C10H9AgF3N3O3S (P-1, no. 2) | r2SCAN+rVV10 | volume 10.8 Å³ per atom
I5 Li1 Sn1 Tl2 (Cmc21, no. 36) | r2SCAN+rVV10 | volume 37.1 Å³ per atom
Cs1 Se4 Tl2 V1 (I-42m, no. 121) | r2SCAN+rVV10 | volume 31.7 Å³ per atom
Cu1 Sb2 Ti6 (P-62m, no. 189) | DFT (r2SCAN) | volume 17.6 Å³ per atom